Ge dangling bond (backed by three Ge) with added H near the interface of nitrided GeO2 on Ge(001), 0.9 Å from interface 2 on the Ge side / r²SCAN (remark: one site in one model; this method missed its lab check) / r(Ge-H) at charge 0: 1.518 angstrom / harmonic Ge-H stretch frequency at charge 0: 2170 1/cm / Ge-H stretch wavenumber with anharmonic correction, charge 0: 2105 1/cm / harmonic ω(Ge-D) at charge state 0: 1545 1/cm / anharmonic Ge-D stretch wavenumber at charge state 0: 1513 1/cm
beta-Si3N4 (space group P63/m), Re on Si's site, net spin 1 μB at charge 0 and 0 μB at charge -1 / HISS (remark: this method missed its lab check) / (-1/0) CTL above the VBM: 3.97 eV / (-1/0) CTL below the CBM: 2.65 eV
one Cu atom on substrate-free monolayer 1H-MoS2 with one vacant Mo site / rev-vdW-DF2 on r2SCAN+rVV10 geometries (remark: the same calculation in r2SCAN+rVV10 missed its lab check) / depth of the deepest binding site below the free-atom energy (positive if bound): 4.65 eV / energy change from an adatom on the pristine sheet to the most stable site: -3.29 eV
an adlayer of AlF on Al-terminated Al3Ti(110), 1.4 nm² cell / r2SCAN+rVV10//rev-vdW-DF2 (remark: not checked against measurements; lies above a mixture of thinner and denser layers in rev-vdW-DF2) / average binding energy per adsorbate at 4.3 per nm², with negative meaning bound: -2.40 eV
ordered Hf0.5Zr0.5O2 (space group Pc), N(O) defect, polar orthorhombic phase, Hf and Zr in alternate (001) planes, charge +2, spin 1/2, on the O site with 2 Hf and 1 Zr at a mean 2.11 Å, about C1 symmetry, nucleus: Zr with 7 O at 2.02 to 2.45 Å, 3.25 Å from the atom with the most spin / r2SCAN on HSE06 geometries (remark: the isotropic part lacks core polarization; in a test radical the isotropic part was over 25% off the all-electron value) / ⁹¹Zr dipolar hyperfine term T (A∥ = a_iso + 2T): -2.29 MHz
H loss from adsorbed Mo(NH)F4 to give MoNF4* and H* on β-Mo2N(001) with Mo/N termination / rev-vdW-DF2 (remark: this method puts whole depositions too far uphill) / energy change of the surface reaction, each species adsorbed on its own: 0.20 eV
H atom adsorbed on Mo(110) at a C precoverage of 5.3 nm⁻², slab area 1.12 × 10⁻¹⁴ cm² per cell / optB88-vdW//rev-vdW-DF2 (remark: the same calculation in rev-vdW-DF2 missed its lab check on clean surfaces; the surface itself rearranges; the layer rearranges into a lower form than its reference) / reaction energy of formation from gaseous H2: -0.82 eV / adsorption energy difference from the bare surface (positive if weaker): -0.15 eV
pristine RuAl(110), I atom (bonded to Si; one of 2 alike) of intact adsorbed SiI4, surface coverage 1.00 nm⁻² / PBEsol ΔSCF on r2SCAN+rVV10 geometries (remark: not checked against measurements; at best metastable, as a reacted form is lower; a charge-transfer final state, so the main line may lie higher) / BE(I 3d5/2) + Φ(adsorbate-free surface) − BE(I 3d5/2, I bonded to Si in SiI4 gas): -2.66 eV
clean Cu(111), reaction Ru(EtCp)2 → Ru(EtCp)* + EtCp* (Ru(EtCp)2 = bis(ethylcyclopentadienyl)ruthenium) at a full inhibitor layer of butylphosphonic acid (bound by BuPO3H2 → PC4H10O3* + ½ H2; 5.4 per nm²), 1.48 nm² of surface per supercell / r2SCAN+rVV10 (remark: not checked against measurements; a surface atom is drawn up, over an unknown barrier; from a constrained structure, not a true saddle) / ETS − E(separated reactants): 4.32 eV / Ea from the adsorbed state: 4.92 eV / increase in TS energy caused by the inhibitor, relative to the uninhibited surface, each at its best site: 4.46 eV
the reaction Ni(CO)4* → Ni(CO)3* + CO* on Al/Ni-terminated NiAl(110) precovered with 5.3 CH3 per nm², 0.94 nm² cell / rev-vdW-DF2 (remark: this method missed its lab check on clean surfaces' barriers; the layer rearranges into a lower form than its reference; counts from the reactant's rearranged layer; the top may be too high, as its layer is in a higher form than the reactant's) / intrinsic activation energy of the surface step, from the adsorbed reactant: 0.15 eV
amorphous InGaZnO_x (In/Ga/Zn molar ratio 5/1/6), O atom (neighbours Zn at 1.91 Å (which has 3 O), Zn at 1.99 Å (4 O), Zn at 2.14 Å (4 O), In at 2.32 Å (6 O); 2.78 Å from the defect) at an O vacancy (charge +1; the missing O was bonded to 1 In and 2 Zn; nearest metals Zn at 1.9 Å, Zn at 1.9 Å, In at 2.3 Å, Zn at 2.8 Å and Zn at 3.1 Å) / r²SCAN (remark: not checked against measurements; a learned potential made the glass; it may ionize in a larger cell; this form is never the stable one in HSE06) / isotropic ¹⁷O hyperfine constant a_iso: -41.7 MHz / principal ¹⁷O HFCC (smallest in magnitude): -32.7 MHz / principal ¹⁷O HFCC (middle in magnitude): -32.8 MHz / principal ¹⁷O hyperfine coupling constant of largest magnitude: -59.4 MHz
zinc-blende BP (space group F-43m), interstitial Si / r²SCAN / Bader charge of the Si atom in charge state +2: 1.63 e / Bader charge of the Si atom in charge state 0: 1.64 e
wurtzite Al0.67Sc0.33N doped with 8.33% Ga on the cation sites, (0001)-oriented film at +1% biaxial strain, single Al28Sc16Ga4N48 special quasirandom structure / r2SCAN+rVV10 / average volume per cation: 23.35 Å3 / c/a lattice parameter ratio: 1.502 / u_avg (wurtzite internal parameter): 0.3999 / average in-plane stress (positive = tensile, negative = compressive): 2.8 GPa
5-layer stack of MoS2 in AbA BcB CbC AcA CbC stacking, stacking listed bottom to top, anions in uppercase / optB86b-vdW (remark: not checked against measurements) / ⟨φ⟩_2 − ⟨φ⟩_1 (layer averages of the electrostatic potential at the atoms, numbered from the lowest layer): -50.3 mV / ⟨φ⟩_3 − ⟨φ⟩_2 (layer averages of the electrostatic potential at the atoms, numbered from the lowest layer): 0.1 mV / ⟨φ⟩_4 − ⟨φ⟩_3 (layer averages of the electrostatic potential at the atoms, numbered from the lowest layer): 58.1 mV / ⟨φ⟩_5 − ⟨φ⟩_4 (layer averages of the electrostatic potential at the atoms, numbered from the lowest layer): -65.3 mV
monoclinic HfO2 (space group P21/c), La on Hf's site next to interstitial H, net spin 1 μB at charge +1 and 0 μB at charge 0, in a metastable form at charge 0 / HISS (remark: such barriers missed their lab check, and real ones can be far lower) / classical barrier to electron trapping by the defect in charge state +1, from configuration-coordinate curves: 1.65 eV
amorphous InGaZnO4 (cooled at 270 K/ps), In atom (bonded to 5 O; 3.79 Å from the defect) at interstitial H (charge -1; as a hydroxyl; nearest metals Ga at 2.5 Å, Zn at 2.6 Å, Ga at 2.6 Å, In at 2.8 Å and Ga at 3.0 Å) / LAK on r2SCAN geometries (remark: such values missed their lab check, which had only other elements; a learned potential made the glass; metals trap two of the electrons, and in HSE06 such forms are almost never as stable as charge +1; includes a lasting rearrangement of the glass) / quadrupole coupling constant C_Q of ¹¹⁵In: 387 MHz
the gas-phase dissociative electron attachment e⁻ + SnI3 → SnI2 + I⁻ / PBE0-D3(BJ)//ωB97X-D3(BJ) (remark: not checked against measurements) / thermochemical threshold at 0 K: -1.82 eV
In2O3 in the amorphous state, In atom (bonded to 6 O; 2.76 Å from the defect) at an O vacancy holding two H (charge +2; as one H on metal and a hydroxyl; the missing O was bonded to 4 In; nearest metals In at 1.9 Å, In at 2.2 Å, In at 2.3 Å, In at 2.5 Å and In at 3.7 Å) / HSE06 on r2SCAN geometries (remark: such values missed their lab check, which had only other elements; a learned potential made the glass; the sign means little, as η is near 1) / quadrupole coupling constant C_Q of ¹¹⁵In: -215 MHz
amorphous oxide of In and Zn in the atomic ratio 1:2, Zn atom (neighbours O at 1.96, 2.00, 2.02 and 2.06 Å; H at 1.80 Å; nearest metal In at 3.01 Å; 1.8 Å from the defect) at interstitial H (charge 0; as H on metal; nearest metals Zn at 1.7 Å, Zn at 1.8 Å, Zn at 2.9 Å, In at 3.1 Å and Zn at 3.2 Å) / r²SCAN (remark: a learned potential made the glass; the isotropic part lacks core polarization; this form is never the stable one in HSE06) / A_iso(⁶⁷Zn): -34.3 MHz / ⁶⁷Zn hyperfine tensor eigenvalue closest to zero: -27.4 MHz / intermediate-magnitude principal component of the zinc-67 hyperfine interaction: -28.6 MHz / zinc-67 principal hyperfine parameter A of largest magnitude: -46.9 MHz
the transition state of the gas-phase protolysis MoF6 + CH3OH → Mo(CH3O)F5 + HF, singlet path / ωB97X-D3(BJ) / imaginary frequency magnitude: 424 1/cm / net charge of the first reactant fragment from Hirshfeld population analysis: -0.08 e
free-standing (111) slab of polar orthorhombic (Pca21) ZrO2 with 3 cation layers, polar axis along c, 1×2 supercell, 1 O²⁻ transferred from the negative to the positive surface per 92 Å² / r2SCAN+rVV10 (remark: not checked against measurements) / avg. O bond length (O CN = 2, negative polar face): 2.01 angstrom / ⟨q_Bader⟩ of O bound to 2 cations at the P− face: -1.27 e / avg. O bond length (O CN = 3, negative polar face): 2.16 angstrom / ⟨q_Bader⟩ of O bound to 3 cations at the P− face: -1.34 e / avg. O bond length (O CN = 4, negative polar face): 2.19 angstrom / ⟨q_Bader⟩ of O bound to 4 cations at the P− face: -1.35 e
wurtzite Al0.75Sc0.25N doped with 8.33% La on the cation sites, zero stress, single Al32Sc12La4N48 SQS, monodomain state / r2SCAN+rVV10 (remark: not checked against measurements) / elastic stiffness constant C11: 270 GPa / elastic stiffness constant C12: 142 GPa / elastic stiffness constant C13: 118 GPa / elastic stiffness constant C33: 234 GPa / elastic stiffness constant C44: 82 GPa
H_O in the TiN(001)/a-HfO2/TiN(001) stack with 5.2 excess O per nm², d = 2.6 Å from the electrode's outermost plane, interface 1, 1 Hf + 1 Ti coordination, 8.6×10¹³ cm^-2 / r²SCAN (remark: one site in one model; the defect moves or rebonds away from this site) / Bader charge transfer from defect to electrode, in electrons gained by the electrode: 1.14 / nearest-neighbour distance of the H atom (H–O): 0.970 angstrom / QTAIM atomic charge of H: 0.60 e
substitutional Al on the Ni site 3.8 Å below the Ni-terminated δ-Ni2Si(100) surface, b < a < c setting, Al relaxes off-site / rev-vdW-DF2 (remark: a host atom moved far off its site) / Al height above the topmost atoms of the clean surface: -1.75 angstrom / distance of Al from the ideal lattice position: 2.06 angstrom / nearest Al–Ni separation: 2.33 angstrom / nearest Al–Si separation: 2.48 angstrom / net Bader charge of Al: 1.90 e / largest atomic displacement in the host lattice: 1.35 angstrom